| crystal | case | functional | remark | log10(k/s⁻¹) from the adsorbed state at 250 °C |
|---|---|---|---|---|
| amorphous Si3N4 film surface with NH2 and NH site densities of 4.3 and 4.3 nm⁻², respectively | reaction N-H* + SiH3Cl → N-SiH2Cl* + H2, 1.16 nm² periodic slab, gas held at 10 Pa | transition-state theory on ωB97M-V//r2SCAN+rVV10 | r2SCAN+rVV10 missed its lab check on sticking probabilities; its edge-sharing tetrahedra may be unusually reactive; one patch of a glass that a learned potential made; other bonds change too; the slab has a lower form; with estimated vibrations | -2.6 |
| Mo(110)-(2×1)-O (0.5 ML, threefold hollow sites) | reaction aniline → C6H6N* + H* (by C-H scission, with the H going to the surface's O), 1.12 nm² periodic slab, gas held at 10 Pa | transition-state theory on optB88-vdW//r2SCAN+rVV10 | r2SCAN+rVV10 missed its lab check on sticking probabilities; with estimated vibrations | 2.5 |
| amorphous SiO2 with 4.1×10¹⁴ OH/cm² | reaction Ru(PhEt)(Et-chd) → Ru(PhEt)* + Et-chd (Ru(PhEt)(Et-chd) = (1-ethyl-1,4-cyclohexadiene)(ethylbenzene)ruthenium) at a full inhibitor layer of trimethoxy(propyl)silane (bound by Si(nPr)(OMe)3 + H* → SiC5H13O2* + CH4O; 2.8 per nm²), 1.45 nm² periodic slab, gas held at 10 Pa | transition-state theory on optB88-vdW//r2SCAN+rVV10 | not checked against measurements; crowded by its periodic images; from a constrained structure, not a true saddle; one patch of a glass that a learned potential made; the slab has a lower form; with estimated vibrations | -43.8 |
| clean Ru(0001) | reaction [C6H17N2Si]* + TiCl4 → Cl* + [C6H17N2Si]TiCl3* at a full inhibitor layer of bis(dimethylamino)dimethylsilane (bound by SiMe2(NMe2)2 → SiC6H17N2* + ½ H2; 1.9 per nm²), 1.57 nm² periodic slab, gas held at 10 Pa | transition-state theory on optB88-vdW//r2SCAN+rVV10 | not checked against measurements; from a constrained structure, not a true saddle; the adsorbed precursor is ionized, so this holds only at about one per cell; with estimated vibrations | 8.1 |
| amorphous HfO2 with 6.7×10¹⁴ OH/cm² | reaction [C2H5O]* + Hf(NMe2)4 → NMe2* + [C2H5O]Hf(NMe2)3 (Hf(NMe2)4 = tetrakis(dimethylamido)hafnium) at a full inhibitor layer of ethanol (bound by EtOH + OH* → C2H5O* + H2O; 5.9 per nm²), less one molecule per cell,, 1.19 nm² periodic slab, gas held at 10 Pa | transition-state theory on rev-vdW-DF2//r2SCAN+rVV10 | not checked against measurements; a higher saddle may lie on the way; an unconfirmed saddle; one patch of a glass that a learned potential made; with estimated vibrations | -16.6 |
| amorphous Al2O3 with 7.2×10¹⁴ OH/cm² | reaction O-[C3H9Si]* + Hf(NMe2)4 → O-Hf(NMe2)3* + [C3H9Si]NMe2 (Hf(NMe2)4 = tetrakis(dimethylamido)hafnium) at a full inhibitor layer of (dimethylamino)trimethylsilane (bound by SiMe3(NMe2) + H* → SiC3H9* + C2H7N; 2.7 per nm²), 1.11 nm² periodic slab, gas held at 10 Pa | transition-state theory on rev-vdW-DF2//r2SCAN+rVV10 | not checked against measurements; from a constrained structure, not a true saddle; one patch of a glass that a learned potential made; the slab has a lower form; the true top may be higher; with estimated vibrations | -12.9 |
| clean W(110) | reaction [C2H3O2]* + HfCp(OMe)3 → OMe* + [C2H3O2]Hf(C5H5)(OMe)2* (HfCp(OMe)3 = (cyclopentadienyl)trimethoxohafnium) at a full inhibitor layer of acetic acid (bound by AcOH → C2H3O2* + ½ H2; 7.4 per nm²), 1.48 nm² periodic slab, gas held at 10 Pa | transition-state theory on rev-vdW-DF2//r2SCAN+rVV10 | not checked against measurements; from a constrained structure, not a true saddle; with estimated vibrations | -43.5 |